{"compound": "atomic O adsorbed on Ir(211) precovered with 9.1 CO per nm²", "system": "1.09 nm² cell", "method": "optB88-vdW//rev-vdW-DF2", "remark": "the same calculation in rev-vdW-DF2 missed its lab check on clean surfaces", "formation energy (against H2O(g) and H2(g)) [eV]": 0.97, "change in adsorption energy from the clean surface (positive if weaker) [eV]": 1.22}
{"compound": "SiBrCH3 adsorbed on Mo(110)", "method": "r²SCAN+rVV10//rev-vdW-DF2", "remark": "the same calculation in rev-vdW-DF2 missed its lab check; some starts fell apart, so it may be short-lived", "formation energy (against CH4(g), SiH4(g), HBr(g) and H2(g)) [eV]": -2.05}
{"compound": "CH3CH2O* on Rh(111) at an acac precoverage of 1.9 nm⁻²", "system": "1.57 nm² cell, acac: acetylacetonate", "method": "rev-vdW-DF2", "remark": "this method missed its lab check on clean surfaces", "formation energy (against CH4(g), H2O(g) and H2(g)) [eV]": 1.32}
{"compound": "COOH adsorbed on Ru(0001) precovered with 2.5 acac per nm²", "system": "1.59 nm² cell, acac: acetylacetonate", "method": "optB88-vdW//rev-vdW-DF2", "remark": "the same calculation in rev-vdW-DF2 missed its lab check on clean surfaces", "formation energy (against H2O(g), CH4(g) and H2(g)) [eV]": 0.83}
{"compound": "hydrogen interstitial (H_i) in the vicinity of the SiO2–4H-SiC(1-100) interface", "system": "1.8 Å into the amorphous SiO2 from interface 2, bonded to 1 O at charge +1, bonded to 1 C at charge -1, Fermi level at the VBM of 4H-SiC, against H2 molecules", "method": "hybrid DFT (HSE06)", "remark": "one site in one model; the H stays a proton, with its electrons on the stack's own atoms; not checked against measurements", "formation energy (charge 0) [eV]": -0.02}
{"compound": "F_O in low-density a-InGaZnO4 (4.75 g/cm³)", "system": "mean over sites, Fermi level at the conduction band minimum, against ½F2 and ½O2", "method": "DD-PBE0", "remark": "a learned potential made the glass; not checked against measurements", "formation energy (charge +1) [eV]": -0.03}
{"compound": "interstitial F near the interface of amorphous Al2O3 on amorphous InGaZn4O7", "system": "0.3 Å into the amorphous Al2O3 from interface 1, bonded to 2 Al at charge +3, bonded to 1 Al + 1 Zn at charge -1, Fermi level at the VBM of amorphous InGaZn4O7, against F2 molecules", "method": "hybrid DFT (HSE06)", "remark": "one site in one model; not checked against measurements", "formation energy (charge 0) [eV]": -0.23, "formation energy (charge -1) [eV]": 0.65}
{"compound": "MoCl2 adsorbed on the Si-terminated Mo3Si(110) surface precovered with 17.7 Si atoms/nm²", "system": "A = 1.35 nm²", "method": "optB88-vdW//rev-vdW-DF2", "remark": "the same calculation in rev-vdW-DF2 missed its lab check on clean surfaces; the surface itself rearranges; an adsorbed state may be short-lived; the search may have missed a lower arrangement of the layer", "formation energy (against Mo(s), HCl(g) and H2(g)) [eV]": -2.19, "change in adsorption energy from the clean surface (positive if weaker) [eV]": -0.01}
{"compound": "CCHCHCHC adsorbed on CsCl-type RuSi(110), Ru/Si termination, Si precoverage 14.4 nm⁻²", "system": "A = 0.97 nm²", "method": "rev-vdW-DF2", "remark": "this method missed its lab check on clean surfaces; the surface itself rearranges", "formation energy (against CH4(g) and H2(g)) [eV]": 5.57, "change in adsorption energy from the clean surface (positive if weaker) [eV]": -0.92}
{"compound": "cyclo-C(CCH3)CHCHCHCH adsorbed on the Co/Si-terminated CoSi2(110) surface", "method": "RPBE//rev-vdW-DF2", "remark": "the same calculation in rev-vdW-DF2 missed its lab check; the surface itself rearranges", "formation energy (against CH4(g) and H2(g)) [eV]": 8.74}
{"compound": "N_O defect near the Al2O3-on-Al0.25Ga0.75N(0001) interface", "system": "1.1 Å into the amorphous Al2O3 from interface 2, the N face, (000-1), of Al0.25Ga0.75N against Al2O3, at a site bonded to 3 Al, Fermi level at the VBM of Al0.25Ga0.75N, against N2 molecules and O2 molecules", "method": "HISS", "remark": "one site in one model; not checked against measurements", "formation energy (charge +1) [eV]": 3.66, "formation energy (charge 0) [eV]": 4.88, "formation energy (charge -1) [eV]": 7.48}
{"compound": "CH3C* on Al-terminated Ni2Al3(10-11)", "method": "r²SCAN+rVV10//rev-vdW-DF2", "remark": "the same calculation in rev-vdW-DF2 missed its lab check", "formation energy (against CH4(g) and H2(g)) [eV]": 1.01}
{"compound": "SiHI2 adsorbed on Si-terminated NbSi2(10-12) precovered with 7.8 CH3 per nm²", "system": "1.53 nm² cell", "method": "rev-vdW-DF2", "remark": "this method missed its lab check on clean surfaces; the surface itself rearranges; the layer rearranges into a higher form than its reference, and a lower one may exist; an adsorbate has partly split; may include a further rebuilding of the surface", "formation energy (against HI(g), SiH4(g) and H2(g)) [eV]": -1.74}
{"compound": "CH3C(CH)CH2 adsorbed on the Al/Cu-terminated (001) surface of η2-CuAl, indexed with b < c < a", "method": "optB88-vdW//rev-vdW-DF2", "remark": "the same calculation in rev-vdW-DF2 missed its lab check", "formation energy (against CH4(g) and H2(g)) [eV]": 2.81}
{"compound": "O vacancy near the interfaces of HfO2 over SiO2 on Si(001)", "system": "2.8 Å into the amorphous HfO2 from interface 3, the second interface of SiO2 with HfO2, at a site bonded to 4 Hf, Fermi level at the VBM of Si, against O2 molecules", "method": "hybrid DFT (HSE06)", "remark": "one site in one model; a nearby site is lower; a lower state of another sort isn't counted; not checked against measurements", "formation energy (charge +1) [eV]": 5.90}
{"compound": "CH2CCHC adsorbed on Al/Ru-terminated RuAl(110)", "method": "r²SCAN+rVV10//rev-vdW-DF2", "remark": "the same calculation in rev-vdW-DF2 missed its lab check; the slab's lower magnetic state isn't used", "formation energy (against CH4(g) and H2(g)) [eV]": 4.66}